Computed values

* CaGa₃Al [I4mm], (100) slab, 8.6 Å film: LDA+SOC vacuum work function 4.1 eV
* Ba₃Al₂GeSi, slab cut parallel to the (100) plane, about 11 Å thick (on the ordered crystal's own axes), with Mg for the outermost Al: DFT-PBEsol vacuum work function 3.0 eV
* RuRh₂ [P-3m1], (11-20) slab, 5.3 Å film: optB86b-vdW vacuum work function 4.9 eV
* W6Mo [I4/mmm], (100) surface, 7.9 Å film: DFT-HSE06 (remark: doubtful: the cells may differ in a second way, such as a distortion that only some of them made, so their differences needn't come from the stated change) vacuum work function 4.1 eV
* Sr₂PdAuIn₄ [Amm2], (010) slab, 11.4 Å film: DFT-PBEsol vacuum work function 3.6 eV
* HfTaSSe3 [Pm], sheet, 2 layers: DFT-r2SCAN (remark: doubtful) vacuum work function 5.0 eV
* Zr₂TiAl₃ [P6₃/mmc], (10-10) slab, 9.3 Å film: DFT-PBEsol vacuum work function 4.0 eV
* ZrMo₂Se₄Te₂, ultrathin sheet: SCAN+rVV10 (remark: doubtful) vacuum work function 4.9 eV